Compound; Symmetry; Case; Theory; Remark; Result
ferroelectric orthorhombic hafnium(IV) oxide; -; F-for-O substitution (F_{O}), charge 0, spin 1/2, on the O site with 3 Hf at a mean 2.10 Å, about C1 symmetry, nucleus: O with 4 Hf at 2.12 to 2.21 Å, 2.14 Å from the atom with the most spin; r²SCAN on HSE06 geometries; "this charge is never the stable one; the electron may be partly the host's own; in a test radical the isotropic part was over 25% off the all-electron value"; "¹⁷O isotropic hyperfine coupling constant -15.5 MHz; ¹⁷O dipolar hyperfine coupling T (A∥ = a_iso + 2T) -7.34 MHz"
alpha-aluminum(III) oxide; R-3c; La-for-Al substitution (La_{Al}), charge +1, spin 1/2, about C1 symmetry, nucleus: O with 4 Al at 1.88 to 2.22 Å and 1 O at 2.08 Å, with the most spin; PBEsol on HSE06 geometries; -; "¹⁷O isotropic hyperfine coupling constant -34.1 MHz; ¹⁷O dipolar hyperfine coupling T (A∥ = a_iso + 2T) -60.9 MHz; nuclear quadrupole coupling constant of ¹⁷O -5.20 MHz; atomic spin population (Voronoi partitioning) 0.379 electrons"